According to r2SCAN+rVV10, Rb2PbHgI6 in P1 has a Rb 4p orbital occupancy per atom of 6.0, an occupied Rb 4p band centre relative to the VBM of -10.20 eV, a Pb 6s orbital occupancy per atom of 2.0, an occupied Pb 6s band centre relative to the VBM of -6.78 eV, a Pb 6p orbital occupancy per atom of 1.6 and a Hg 5d orbital occupancy per atom of 10.

According to r2SCAN meta-GGA, Fe2RhPd3 in Cmmm has a total magnetic moment per atom of 1.5 Bohr magnetons per atom.

At the r2SCAN meta-GGA level, Sr2ZnAl4Si3 in P-4m2 shows a minimum aluminum–silicon bond distance d_min of 2.56 Å, a minimum zinc–aluminum bond distance d_min of 2.58 Å and a minimum strontium–zinc bond distance d_min of 3.32 Å.

According to r2SCAN+U, Rb2LiUBr6 in Fm-3m has a ΔEf of -1.9 eV atom⁻¹.

According to r2SCAN meta-GGA, SmRhZn in Pnma has a Sm 5d orbital occupancy per atom of 2.3, an occupied Sm 5d band centre relative to EF of -2.45 eV, a Rh 4d orbital occupancy per atom of 8.6, an occupied Rh 4d band centre relative to EF of -2.32 eV, a Zn 3d orbital occupancy per atom of 9.9 and an occupied Zn 3d band centre relative to EF of -7.24 eV.

At the r2SCAN+rVV10 level, Ba6AsSe2Cl3 in C2/m shows an avg. Im ε_inter for λ from 800 to 2500 nm of 0.23.

According to r2SCAN meta-GGA, Yb3BiRu4O14 in R-3m has a minimum ruthenium–oxygen bond distance d_min of 1.98 Å, a minimum ytterbium–oxygen bond distance d_min of 2.18 Å and a minimum bismuth–oxygen bond distance d_min of 2.27 Å.

At the r2SCAN meta-GGA level, Ta2VRu in P4/mmm shows a Ta 5d orbital occupancy per atom of 3.9, an occupied Ta 5d band centre relative to EF of -2.54 eV, a V 3d orbital occupancy per atom of 4.0, an occupied V 3d band centre relative to EF of -1.46 eV, a Ru 4d orbital occupancy per atom of 7.3 and an occupied Ru 4d band centre relative to EF of -3.26 eV.

At the r2SCAN meta-GGA level, SrB2S4 in P21/c shows an energy separation between the two highest valence bands of 0.00 eV.

According to r2SCAN meta-GGA, Ni5RuPt4 in P4/mmm has a cell volume per atom of 13 Å3/atom.

At the r2SCAN meta-GGA level, Ba3Zn2Sn3 in Cmcm shows a Ba 5d PDOS at EF (states/eV/Ba atom) of 0.031, a Zn 3d PDOS at EF (states/eV/Zn atom) of 0.00, a Sn 5s PDOS at EF (states/eV/Sn atom) of 0.004 and a Sn 5p PDOS at EF (states/eV/Sn atom) of 0.027.

According to r2SCAN+rVV10, C13H10FNO4S in Pc has a hole effective mass along the a axis of 1.7 m0, an effective hole mass parallel to b of 10 m0 and an effective mass of holes in the c direction of 22 m0.